Task: estimate the r2SCAN+rVV10 result for Pca2_1 Hf$_{0.5}$Zr$_{0.5}$O$_{2}$:(La,Al) with 3.12% La and 3.12% Al on the cation sublattice and 1.56% charge-compensating V_O on the O sublattice (stress-free, one quasi-random Hf15Zr15LaAlO63 cell, uniform polarization reversal through the tetragonal structure) (remark: the tetragonal structure is distorted).
Answer: volume per cation at the transition state 33.85 Å^3 and calculated energy band gap (at the transition state) 4.16 eV

Q: What does r2SCAN+rVV10 give for Dy-doped wurtzite GaN with Dy on 25% of cation sites (stress-free, one quasi-random Ga36Dy12N48 cell, uniform polarization reversal through the layered hexagonal structure) (remark: 4f levels left out)?
A: The volume per cation at the transition state is 25.05 Å^3, the axial ratio c/a of the saddle-point configuration is 1.376 and the calculated energy band gap (at the transition state) is 1.43 eV.

Task: estimate the r2SCAN+rVV10 result for polar orthorhombic (Pca21) ZrO2 with Sr on 3.12% of the cation sites and compensating vacancies on 1.56% of the O sites (clamped to the polar phase's (111) plane at 0% biaxial strain, in its own lowest orientation, one quasi-random Zr31SrO63 cell).
Answer: cell volume per cation 34.15 Å^3 and average in-plane stress (positive = tensile, negative = compressive) 0.0 GPa

Q: What does r2SCAN+rVV10 give for O-deficient, Mg-doped monoclinic Hf$_{0.5}$Zr$_{0.5}$O$_{2}$ (P21/c), 3.12% of cation sites holding Mg and 1.56% of O sites empty for charge neutrality (clamped to the polar phase's (111) plane at -1% biaxial strain, in its own lowest orientation, one quasi-random Zr16Hf15MgO63 cell) (remark: the monoclinic phase is strongly distorted)?
A: The cell volume per cation is 34.78 Å^3 and the average in-plane stress (positive = tensile, negative = compressive) is 0.6 GPa.

Q: What does r2SCAN+rVV10 give for Ga/Ta co-substituted Pca2₁ Hf$_{0.5}$Zr$_{0.5}$O$_{2}$ (Ga on 6.25% of cation sites, Ta on 6.25% of cation sites) (stress-free, one quasi-random Hf14Zr14Ga2Ta2O64 cell)?
A: The cell volume per cation is 33.19 Å^3 and the mean polar displacement of the anions from their fluorite sites is 0.264 Å.

Task: estimate the r2SCAN+rVV10 result for Ce-substituted ZrO$_{2}$ with the tetragonal P42/nmc structure and an Ce cation fraction of 9.38% (stress-free, one quasi-random Zr29Ce3O64 cell).
Answer: cell volume per cation 34.16 Å^3

Task: estimate the r2SCAN+rVV10 result for wurtzite AlN co-doped with B (16.7% of cation sites) and Y (16.7% of cation sites) (stress-free, one quasi-random Al32B8Y8N48 cell).
Answer: cell volume per cation 21.83 Å^3, axial ratio c/a 1.513 and average internal structural parameter u 0.3858

Q: What does r2SCAN+rVV10 give for Al/F co-doped o-Hf$_{0.5}$Zr$_{0.5}$O$_{2}$ (nonpolar Pbcn, Al on 3.12% of cation sites, F on 1.56% of anion sites) (stress-free, one quasi-random Zr16Hf15AlO63F cell)?
A: The cell volume per cation is 36.35 Å^3.

Q: What does r2SCAN+rVV10 give for Ba-substituted polar orthorhombic HfO$_{2}$ with Ba on 3.12% of cation sites and 1.56% of the O sites vacant to compensate it ((111) film at -1% biaxial strain, one quasi-random Hf31BaO63 cell, uniform polarization reversal with the polar and spacer layers swapping roles) (remark: the band's highest image may be no saddle)?
A: The volume per cation at the transition state is 34.02 Å^3 and the calculated energy band gap (at the transition state) is 4.64 eV.

Q: What does r2SCAN+rVV10 give for C-substituted Pca2₁ ZrO$_{2}$, 3.12% of cation sites (stress-free, one quasi-random Zr31CO64 cell, uniform polarization reversal with oxygen crossing the cation planes, through Pbcm)?
A: The volume per cation at the transition state is 33.37 Å^3 and the calculated energy band gap (at the transition state) is 3.79 eV.

Task: estimate the r2SCAN+rVV10 result for polar orthorhombic (Pca21) Hf0.5Zr0.5O2 with Sc on 6.25% of the cation sites and compensating vacancies on 1.56% of the O sites ((001) film at -2% biaxial strain, one quasi-random Hf15Zr15Sc2O63 cell, lowest unconstrained path found for polarization reversal in 32 formula units).
Answer: volume per cation at the transition state 32.74 Å^3 and calculated energy band gap (at the transition state) 4.05 eV

Task: estimate the r2SCAN+rVV10 result for Pca2_1 ZrO$_{2}$:(Y,Ce) with 12.5% Y and 6.25% Ce on the cation sublattice and 3.12% charge-compensating V_O on the O sublattice (stress-free, one quasi-random Zr26Y4Ce2O62 cell, uniform polarization reversal through the tetragonal structure) (remark: the polar phase is strongly distorted; includes an atom's hop to another site).
Answer: volume per cation at the transition state 34.69 Å^3 and calculated energy band gap (at the transition state) 2.17 eV

Task: estimate the r2SCAN+rVV10 result for polar orthorhombic (Pca21) ZrO2 with Gd on 6.25% of the cation sites and compensating vacancies on 1.56% of the O sites ((001) film at -2% biaxial strain, one quasi-random Zr30Gd2O63 cell, lowest unconstrained path found for polarization reversal in 32 formula units) (remark: 4f levels left out).
Answer: volume per cation at the transition state 33.45 Å^3 and calculated energy band gap (at the transition state) 4.27 eV

Q: What does r2SCAN+rVV10 give for Y-doped wurtzite AlN with Y on 16.7% of cation sites ((0001) film at -3% biaxial strain, one quasi-random Al40Y8N48 cell, lowest unconstrained path found for polarization reversal in 48 formula units)?
A: The volume per cation at the transition state is 22.53 Å^3, the axial ratio c/a of the saddle-point configuration is 1.701 and the calculated energy band gap (at the transition state) is 3.37 eV.

Task: estimate the r2SCAN+rVV10 result for polar orthorhombic (Pca21) ZrO2 with Ce on 3.12% of the cation sites (stress-free, one quasi-random Zr31CeO64 cell).
Answer: cell volume per cation 34.13 Å^3 and mean polar displacement of the anions from their fluorite sites 0.284 Å

Q: What does r2SCAN+rVV10 give for Y-doped wurtzite GaN with Y on 16.7% of cation sites ((0001) film at +2% biaxial strain, one quasi-random Ga40Y8N48 cell, uniform polarization reversal through the layered hexagonal structure)?
A: The volume per cation at the transition state is 23.87 Å^3, the axial ratio c/a of the saddle-point configuration is 1.466 and the calculated energy band gap (at the transition state) is 1.79 eV.

Q: What does r2SCAN+rVV10 give for rock salt-type Al$_{0.75}$Sc$_{0.25}$N:Y (12.5% of cations) (stress-free, one quasi-random Al30Sc12Y6N48 cell)?
A: The cell volume per cation is 20.00 Å^3.

Task: estimate the r2SCAN+rVV10 result for cerium-doped ZrO$_{2}$, antipolar orthorhombic phase (Pbca), dopant concentration 6.25% of cation sites (clamped to the polar phase's (111) plane at -3% biaxial strain, in its own lowest orientation, one quasi-random Zr30Ce2O64 cell).
Answer: cell volume per cation 33.01 Å^3 and average in-plane stress (positive = tensile, negative = compressive) -12.3 GPa

Task: estimate the r2SCAN+rVV10 result for monoclinic (P21/c) Hf0.5Zr0.5O2 with Al on 6.25% of the cation sites and compensating vacancies on 1.56% of the O sites (clamped to the polar phase's (001) plane at -3% biaxial strain, in its own lowest orientation, one quasi-random Hf15Zr15Al2O63 cell).
Answer: cell volume per cation 33.06 Å^3 and average in-plane stress (positive = tensile, negative = compressive) -12.7 GPa

Task: estimate the r2SCAN+rVV10 result for non-polar orthorhombic (Pbcn) Hf0.5Zr0.5O2 with Gd on 6.25% of the cation sites and Ta on 6.25% of the cation sites (stress-free, one quasi-random Hf14Zr14Gd2Ta2O64 cell).
Answer: cell volume per cation 36.73 Å^3

Task: estimate the r2SCAN+rVV10 result for Ba-substituted polar orthorhombic ZrO$_{2}$ with Ba on 3.12% of cation sites and 1.56% of the O sites vacant to compensate it ((111) film at -2% biaxial strain, one quasi-random Zr31BaO63 cell, uniform polarization reversal with the polar and spacer layers swapping roles).
Answer: volume per cation at the transition state 34.00 Å^3 and calculated energy band gap (at the transition state) 4.20 eV

Task: estimate the r2SCAN+rVV10 result for Sn-substituted Pca2₁ ZrO$_{2}$, 12.5% of cation sites (stress-free, one quasi-random Zr28Sn4O64 cell, uniform polarization reversal with oxygen crossing the cation planes, through Pbcm).
Answer: volume per cation at the transition state 32.99 Å^3 and calculated energy band gap (at the transition state) 4.25 eV

Q: What does r2SCAN+rVV10 give for wurtzite AlN with Ca on 16.7% of the cation sites and Hf on 16.7% of the cation sites ((0001) film at +2% biaxial strain, one quasi-random Al32Ca8Hf8N48 cell)?
A: The cell volume per cation is 24.64 Å^3, the axial ratio c/a is 1.495, the average internal structural parameter u is 0.3993 and the average in-plane stress (positive = tensile, negative = compressive) is 5.3 GPa.

Q: What does r2SCAN+rVV10 give for La/Ta co-substituted Pca2₁ HfO$_{2}$ (La on 3.12% of cation sites, Ta on 3.12% of cation sites) (stress-free, one quasi-random Hf30LaTaO64 cell)?
A: The cell volume per cation is 33.43 Å^3 and the mean polar displacement of the anions from their fluorite sites is 0.285 Å.